Calculated properties

Task: estimate the r²SCAN result for BaPtPdAl2 (Cmme).
Answer: volume 21.1 Å³/atom

Q: What does HSE give for Sc2RhPd (Immm)?
A: The volume is 17.2 Å³/atom.